With r²SCAN+rVV10//rev-vdW-DF2, we obtain for the reaction SiH3OC(CH3)(CHC(CH3)(O))* → acac* + SiH3* on Ru(10-11) (acac: acetylacetonate) (remark: the same calculation in rev-vdW-DF2 missed its lab check; the path may rise further; it probably has a faster way to split; only an estimate, as no saddle converged) an ETS − E(gas-phase reactant) of -1.30 eV.

Calculations on the reaction Mo((CH3)3CN)2Cl2* → Mo((CH3)3CN)2Cl* + Cl* on Mo(110) precovered with 2.3 (CH3)3CN per nm² (slab area 1.75 × 10⁻¹⁴ cm² per cell) with RPBE//rev-vdW-DF2 (remark: the saddle has no imaginary mode on a rigid slab; the top lies below the separated reactants or products) yield an ETS − E(gas-phase reactant) of 1.60 eV.